{"formula": "C6H12N2O8S3Zn", "sg": "P21", "xc": "r²SCAN+rVV10", "electron effective mass [electron masses]": 8.30}
{"formula": "KYMo2O8", "sg": "Pbcn", "xc": "r2SCAN", "electron effective mass [electron masses]": 3.90}
{"formula": "cesium disulfate", "sg": "#15", "xc": "r2SCAN", "electron effective mass [electron masses]": 0.53}
{"formula": "Li8As2Po", "sg": "#71", "xc": "r2SCAN", "electron effective mass [electron masses]": 0.38}
{"formula": "AgBaAsSe3", "sg": "#12", "xc": "r²SCAN+rVV10", "electron effective mass [electron masses]": 0.53}
{"formula": "olivine-type lithium tetrachlorozincate", "xc": "r2SCAN", "electron effective mass [electron masses]": 0.58}
{"formula": "ordered Sc0.5Al0.5N", "sg": "#26", "xc": "r2SCAN", "electron effective mass [electron masses]": 1.90}
{"formula": "BaSiS3", "sg": "#15", "xc": "r²SCAN+rVV10", "electron effective mass [electron masses]": 1.40}
{"formula": "Te2O3F2", "sg": "#2", "xc": "r²SCAN+rVV10", "electron effective mass [electron masses]": 0.92}
{"formula": "Ag6BrF7", "sg": "#146", "xc": "r2SCAN", "electron effective mass [electron masses]": 4.00}
{"formula": "Ag3LaF6", "sg": "#14", "xc": "r2SCAN", "electron effective mass [electron masses]": 0.63}
{"formula": "Re2NiSr4O12", "sg": "#166", "xc": "r²SCAN+U", "electron effective mass [electron masses]": 2.20}
{"formula": "Ti8MgO16", "sg": "#1", "xc": "r²SCAN+U", "electron effective mass [electron masses]": 2.50}
{"formula": "C12H19Ga", "sg": "#2", "xc": "r²SCAN+rVV10", "electron effective mass [electron masses]": 7.40}
{"formula": "K2CoCr4O14·2H2O", "sg": "#2", "xc": "r²SCAN+U", "electron effective mass [electron masses]": 8.70}
{"formula": "In3MnK3Br8", "sg": "#166", "xc": "r²SCAN+U+rVV10", "electron effective mass [electron masses]": 0.65}
{"formula": "C13H12BrN3O4", "sg": "#9", "xc": "r²SCAN+rVV10", "electron effective mass [electron masses]": 38.00}
{"formula": "MgSrBaTe3", "sg": "#62", "xc": "r²SCAN+rVV10", "electron effective mass [electron masses]": 0.41}
{"formula": "potassium pentachloronitrosylruthenate(II)", "sg": "#62", "xc": "r2SCAN", "electron effective mass [electron masses]": 6.80}
{"formula": "CaMnTe2", "sg": "P-3m1", "xc": "r²SCAN+rVV10", "electron effective mass [electron masses]": 0.51}
{"formula": "silver lanthanum molybdate", "sg": "#82", "xc": "r2SCAN", "electron effective mass [electron masses]": 1.90}
{"formula": "HfRb4O4", "sg": "#2", "xc": "r2SCAN", "electron effective mass [electron masses]": 0.48}
{"formula": "InNdPbCl6", "sg": "#163", "xc": "r²SCAN+rVV10", "electron effective mass [electron masses]": 3.60}
{"formula": "Sc2CBr2", "sg": "#166", "xc": "r²SCAN+rVV10", "electron effective mass [electron masses]": 0.66}